## zircon (O4SiZr), Ti-for-Si substitution
DFT (r2SCAN) results
remark: this charge state isn't settled
nearest-neighbour distance d_NN of Ti (neighbour: O), charge -1: 1.84 Å
displacement of Ti from the lattice site in charge state -1: 0.00 Å